Calculated properties

r2SCANh predicts that RbInCrF₄ (space group No. 8) has a largest atomic moment of 2.89 μB, a magnetisation of 0.00 T and a lead of parallel spins over the best other order of -35 meV per magnetic atom.